We ran hybrid DFT (HSE06) on La on Zr's site next to N on O's site in monoclinic ZrO2 in P21/c (charge +1, spin 1/2, on the O site with 3 Zr at a mean 2.09 Å, about C1 symmetry, nucleus: Zr with 6 O at 2.06 to 2.29 Å and 1 N at 2.31 Å, 2.31 Å from the atom with the most spin) (remark: the isotropic part is numerically unsure by about 3 MHz; the isotropic part lacks core polarization) and found that its ⁹¹Zr isotropic hyperfine coupling constant is 9.85 MHz.
When a nearest-neighbor W_Hf–Si_Hf pair in ordered Hf0.5Zr0.5O2 in #7 (polar orthorhombic phase, Hf and Zr in alternate (001) planes, charge 0, spin 1, about C1 symmetry, nucleus: Zr with 7 O at 2.11 to 2.30 Å, 3.36 Å from the atom with the most spin) is calculated with PBEsol on HSE06 geometries (remark: hardly checked against measurements for such a metal; the isotropic part is numerically unsure by about 3 MHz; the isotropic part lacks core polarization), the ⁹¹Zr isotropic hyperfine coupling constant is -5.00 MHz.